DFT results

formula, symmetry, method, result
K3MnRh3S8, R-3m, r2SCAN, formation energy -0.94 eV atom⁻¹
AgHg2GaTe4, I-42m, HSE06, calculated electronic band gap 0.61 eV